DFT results

BaCuSn2 (Cmcm) by r²SCAN+rVV10 -> volume 27 Å³ per atom